Simulation summary

CsKAgBr3 [P21/m]
functional: r²SCAN+rVV10
V/N: 36.7 A^3/atom

NiAu2GeO4 [P2/m]
functional: r²SCAN+U
V/N: 11.9 A^3/atom

SrPtZn2 [Pnma]
functional: r²SCAN
V/N: 20.4 A^3/atom

C15H15ClF3NO3S [P-1]
functional: r²SCAN+rVV10
average QTAIM charge of F: -0.68 e

hexagonal LaCl3
functional: r²SCAN+rVV10
band gap pressure coefficient: 83.5 meV/GPa
calculated band gap volume deformation potential: -3.06 eV
calculated rate of change of the minimum vertical gap with the natural logarithm of volume: -1.57 eV
bulk modulus: 36.6 GPa
expt.: bulk modulus = 30.1 GPa

NiPdCu2 [P4/mmm]
functional: r²SCAN
average volume of nickel atoms by Bader partitioning: 11.2 Å³
average volume of palladium atoms by Bader partitioning: 15.4 Å³
average volume of copper atoms by Bader partitioning: 10.9 Å³

CaYNi2Si4 [Amm2]
functional: r²SCAN
N_3d(EF) of Ca in states/(eV·Ca atom): 0.25
N_4d(EF) of Y in states/(eV·Y atom): 0.49
N_3d(EF) of Ni in states/(eV·Ni atom): 0.32
N_3p(EF) of Si in states/(eV·Si atom): 0.23

YScAl6 [P-6m2]
functional: r²SCAN
ρ × λ (worst axis): 18.8 ×10⁻¹⁶ Ω m²

ZrTi2V [P4/mmm]
functional: r²SCAN
shear modulus G: 48.7 GPa
Young's modulus E: 127 GPa
negative ratio of transverse to axial strain: 0.30
density: 5.41 g cm⁻³
bulk modulus: 106 GPa
universal anisotropy factor AU: 0.21

Sr2Pb2ErCu3O8 [P4/mmm]
functional: HSE
remark: 4f levels left out
calculated smallest direct gap: 2.20 eV
calculated band gap with SOC: 2.16 eV

TlSr2IO6 [R3]
functional: r²SCAN
I–O nearest-neighbor distance: 1.88 Å
Sr–O nearest-neighbor distance: 2.45 Å
Tl–O nearest-neighbor distance: 2.53 Å

LaSc2O4 [Cmcm]
functional: r²SCAN
ρ × λ (worst axis): 105 ×10⁻¹⁶ Ω m²

Sn4Sb2TeSe [Fmm2]
functional: r²SCAN+rVV10
DOS(EF): 0.44 per eV per atom

TaNb4Pt [P21/m]
functional: r²SCAN
calculated bandgap energy: 0.00 eV

ZnTeO4 [P2/c]
functional: GW (G0W0 from r²SCAN)
calculated bandgap energy: 3.17 eV

TlZnCrCl6 [P312]
functional: r²SCAN+U+rVV10
mh (∥ ab): 2.0 m0
c-axis hole mass mh,c: 0.83 m0